First-principles data

[PBEsol] Fe5Pd (space group P-3m1): ΔEf = 0.16 eV per atom
[PET-MAD-S 1.6 (machine-learned potential)] ZrAuGa (space group P6̄m2, #187): ΔEf = -0.68 eV per atom